When Ni3Zr2Hf in Amm2 is calculated with GGA-PBEsol, the DOS within ~0.4 eV of EF is 0.780 states/eV per atom.

We ran LDA on V3Al3N8 in P-6 (applied [1-100]–[0001] shear of +0.75%) (remark: doubtful) and found that its DOS within ~0.4 eV of EF is 0.166 states/eV per atom.